Calculated properties

1. KCoTaSe3 (P21/m): r2SCAN minimum cobalt–selenium bond distance d_min 2.37 angstrom, minimum tantalum–selenium bond distance d_min 2.51 angstrom, minimum potassium–selenium bond distance d_min 3.22 angstrom
2. Ta₂Mo₁₃ (P1̄): r2SCAN Mo–Mo nearest-neighbor distance 2.70 angstrom, minimum tantalum–molybdenum bond distance d_min 2.76 angstrom
3. HfNbRh₆ (P6̄m2): r2SCAN Rh–Rh nearest-neighbor distance 2.70 angstrom, minimum niobium–rhodium bond distance d_min 2.74 angstrom, minimum hafnium–rhodium bond distance d_min 2.76 angstrom
4. CaLaPd₂ (Fm3̄m): r2SCAN minimum calcium–palladium bond distance d_min 3.11 angstrom, minimum lanthanum–palladium bond distance d_min 3.11 angstrom
5. ScWRh6 (P4/mmm): r2SCAN Rh–Rh nearest-neighbor distance 2.65 angstrom, minimum tungsten–rhodium bond distance d_min 2.69 angstrom, minimum scandium–rhodium bond distance d_min 2.73 angstrom
6. Na₃TbEr₂S₆ (C2/m): r2SCAN minimum erbium–sulfur bond distance d_min 2.72 angstrom, minimum terbium–sulfur bond distance d_min 2.75 angstrom, minimum sodium–sulfur bond distance d_min 2.89 angstrom
7. MgZr₅Ni₆ (Immm): r2SCAN minimum zirconium–nickel bond distance d_min 2.64 angstrom, minimum magnesium–nickel bond distance d_min 2.90 angstrom
8. Ca₃Au₂Bi₃ (Cmcm): r2SCAN+rVV10 minimum gold–bismuth bond distance d_min 2.85 angstrom, minimum calcium–gold bond distance d_min 3.16 angstrom
9. TaMoFe (P4/nmm): r2SCAN Fe–Fe nearest-neighbor distance 2.59 angstrom, minimum tantalum–iron bond distance d_min 2.65 angstrom, Mo–Mo nearest-neighbor distance 2.69 angstrom
10. Ba₂PdAmO₆ (Fm3̄m): r2SCAN minimum palladium–oxygen bond distance d_min 2.03 angstrom, minimum americium–oxygen bond distance d_min 2.15 angstrom, minimum barium–oxygen bond distance d_min 2.96 angstrom
11. MnMo₂Se₄S₂ (Cc): r2SCAN+rVV10 minimum manganese–sulfur bond distance d_min 2.34 angstrom, minimum molybdenum–selenium bond distance d_min 2.52 angstrom
12. KNaPaI6 (P-31c): r2SCAN+rVV10 minimum protactinium–iodine bond distance d_min 3.04 angstrom, minimum sodium–iodine bond distance d_min 3.17 angstrom, minimum potassium–iodine bond distance d_min 3.44 angstrom
13. KErMgCl6 (P-31c): r2SCAN+rVV10 minimum magnesium–chlorine bond distance d_min 2.51 angstrom, minimum erbium–chlorine bond distance d_min 2.61 angstrom, minimum potassium–chlorine bond distance d_min 3.08 angstrom
14. EuNpP₂ (R3̄m): r2SCAN minimum neptunium–phosphorus bond distance d_min 2.85 angstrom, minimum europium–phosphorus bond distance d_min 2.99 angstrom
15. Hf₂Mn₅B₄ (Fmmm): r2SCAN minimum manganese–boron bond distance d_min 1.96 angstrom, minimum hafnium–boron bond distance d_min 2.62 angstrom
16. CsTl₂NbSe₄ (I222): r2SCAN+rVV10 minimum niobium–selenium bond distance d_min 2.41 angstrom, minimum thallium–selenium bond distance d_min 3.04 angstrom, minimum cesium–selenium bond distance d_min 3.76 angstrom
17. Ca₂MnO₄ (dicalcium manganate) (I4/mmm): r2SCAN+U minimum manganese–oxygen bond distance d_min 1.85 angstrom, minimum calcium–oxygen bond distance d_min 2.27 angstrom
18. Nb₅Si₃P (P6₃/mcm): r2SCAN minimum niobium–phosphorus bond distance d_min 2.46 angstrom, minimum niobium–silicon bond distance d_min 2.60 angstrom, Nb–Nb nearest-neighbor distance 2.68 angstrom
19. ZrTaNb₂ (P4/mmm): r2SCAN minimum tantalum–niobium bond distance d_min 2.84 angstrom, minimum zirconium–niobium bond distance d_min 3.02 angstrom
20. Li₂MgSiS₄ (Pmn2₁): r2SCAN minimum silicon–sulfur bond distance d_min 2.13 angstrom, minimum lithium–sulfur bond distance d_min 2.39 angstrom, minimum magnesium–sulfur bond distance d_min 2.43 angstrom
21. ScZrS₃ (P6̄c2): r2SCAN minimum scandium–sulfur bond distance d_min 2.59 angstrom, minimum zirconium–sulfur bond distance d_min 2.60 angstrom
22. RhPt₃B₂ (Pm): r2SCAN minimum rhodium–boron bond distance d_min 2.10 angstrom, minimum platinum–boron bond distance d_min 2.13 angstrom
23. Ba₂GaGe (P2₁/m): r2SCAN minimum gallium–germanium bond distance d_min 2.67 angstrom, minimum barium–germanium bond distance d_min 3.45 angstrom
24. Ca₇Y (Fm3̄m): r2SCAN Ca–Ca nearest-neighbor distance 3.89 angstrom, minimum calcium–yttrium bond distance d_min 3.89 angstrom